compound; symmetry; system; method; remark; result
cubic IrAl; Pm-3m, cubic; Ni diffusion via vacancies, Ir-site substitutional–vacancy pair, vacancy also on the Ir site; optB86b-vdW on r2SCAN geometries; "not checked against measurements; an upper bound; activation energies built on it missed their lab check"; "barrier to long-range 3D migration 4.15 eV; E_saddle,max (solute hops) − E_min (solute–vacancy pair) 2.40 eV"
hexagonal VN (vanadium(III) nitride); P-6m2, hexagonal; interstitial Ti (Ti(i)) diffusion; RPBE on r2SCAN geometries; "not checked against measurements; a lower path may be missing"; "E_m in the (001) plane 1.19 eV; formation energy of the highest transition state for Ti migration, referenced to bulk Ti 9.60 eV; direct interstitial hopping barrier (no intermediate substitutional configuration) 1.17 eV"